Computed values

(130) Rh2NiTb2 surface (Cmce, no. 64), no spin by DFT (r2SCAN) => surface energy 1.54 J/m²
(010) SnTiO4 surface (Cmmm, no. 65) by DFT (r2SCAN) => surface energy 1.32 J/m²
(112) Ga2Pd2La surface (P4/nmm, no. 129) by DFT (r2SCAN) => surface energy 1.08 J/m²
(311) W5Nb2Ta5 surface (C2/m, no. 12) by DFT (r2SCAN) => surface energy 2.87 J/m²
(331) MoNb2Hf surface (Fm-3m, no. 225) by DFT (r2SCAN) => surface energy 2.33 J/m²
(20-21) Fe8MnHf3 surface (P3m1, no. 156) by DFT (r2SCAN) => surface energy 2.50 J/m²
(11-23) Ti3N2 surface (R-3c, no. 167) by DFT (PBEsol) => surface energy 2.42 J/m²
(31-1) NiFe8 surface (C2/m, no. 12) by DFT (r2SCAN) => surface energy 2.60 J/m²
silver(I) tellurite (Ag2TeO3) (P21/c, no. 14), (011) surface by DFT (r2SCAN) => surface energy 0.31 J/m²
(10-2) Sr2P2Se6 surface (P21/c, no. 14) by DFT (r2SCAN) => surface energy 0.27 J/m²
Ca2Cd2P3 (C2/m), (10-1) surface by DFT (r2SCAN) => surface energy 0.60 J/m²
(-111) Ga16Sr8S31 surface (P1, no. 1) by DFT (r2SCAN) => surface energy 0.47 J/m²
(110) TaMg15Si16O48 surface (Cm, no. 8) by DFT (r2SCAN) => surface energy 0.80 J/m²
Bi2TeSe6 (C2/m), (11-1) surface by r²SCAN+D4 (remark: perhaps lowered by a distortion) => surface energy 0.14 J/m²
Ba3Ru2O9 (R-3m), (10-14) surface by DFT (r2SCAN) => surface energy 0.43 J/m²
(11-20) Zn18Mg18OSe17S18 surface (P3m1, no. 156) by DFT (r2SCAN) => surface energy 0.50 J/m²
(10-1) Sn15HfH64 surface (P1, no. 1) by r²SCAN+rVV10 => surface energy 0.07 J/m²
Li2BaTe2 (P-3m1), (0001) surface by DFT (r2SCAN) => surface energy 0.27 J/m²
(110) Zn2PdTi3 surface (P4mm, no. 99) by DFT (r2SCAN) => surface energy 1.68 J/m²
(31-1) NiTi2Si2 surface (C2/m, no. 12), no spin by DFT (r2SCAN) => surface energy 2.09 J/m²
(310) Zn2CdTe3 surface (Imm2, no. 44) by DFT (r2SCAN) => surface energy 0.40 J/m²
(100) Bi2La4S9 surface (Pnma, no. 62) by r²SCAN+rVV10 => surface energy 0.66 J/m²
(001) WLaBO6 surface (P21, no. 4) by DFT (r2SCAN) => surface energy 0.68 J/m²
(103) Pd5BaSi2 surface (Immm, no. 71) by DFT (r2SCAN) => surface energy 0.96 J/m²